Computed values

Calculations on N/Cl anion-codoped Pca21 ZrO2, N on 1.56% and Cl on 1.56% of the anion sublattice (Zr32O62NCl periodic cell, no epitaxial constraint, relaxed lattice) with r2SCAN+rVV10 yield a mean BEC of Zr of 5.36 e, a mean BEC of O of -2.69 e, a mean BEC of N of -3.27 e and a mean BEC of Cl of -1.18 e.